1. h-boron nitride [P63/mmc], Mg at the B position next to a N vacancy, at the measured lattice, charge +1, spin 1/2, about Cs symmetry, nucleus: B with 3 N at 1.44 to 1.45 Å, 3.78 Å from the atom with the most spin, mean of 2 alike: HSE06 hybrid DFT nuclear quadrupole coupling constant of ¹¹B 3.72 MHz, ηQ 0.02, integrated spin magnetization in the atom's Voronoi volume 0.004 electrons, s-projected spin magnetization within the atom's PAW sphere 0.001 electrons, Np↑ − Np↓ in the atom's PAW sphere 0.003 electrons
2. wurtzite GaN [P63mc], B on Ga's site next to Cd on Ga's site, charge 0, spin 1/2, about C1 symmetry, nucleus: B with 4 N at 1.61 to 1.67 Å, part of the defect, 1.61 Å from the atom with the most spin: r2SCAN on HSE06 geometries (remark: the sign means little, as η is near 1) nuclear quadrupole coupling constant of ¹¹B -0.21 MHz
3. wurtzite AlN [P63mc], B on Al's site next to C on N's site, charge +2, spin 1/2, about Cs symmetry, nucleus: B with 2 N at 1.50 to 1.51 Å and 1 C at 1.54 Å, part of the defect, 1.54 Å from the atom with the most spin: HSE06 hybrid DFT nuclear quadrupole coupling constant of ¹¹B 4.47 MHz, ηQ 0.16, integrated spin magnetization in the atom's Voronoi volume -0.004 electrons, s-projected spin magnetization within the atom's PAW sphere -0.005 electrons, Np↑ − Np↓ in the atom's PAW sphere -0.011 electrons